Computed values

Hf4Se5S3 in Pm, Pm-ordered, unlike-pair fraction 46%; optB86b-vdW (remark: doubtful: it includes the strain energy of another functional's geometry); configurational energy relative to the ordered Pm structure containing 54% unlike pairs -0.936 meV atom⁻¹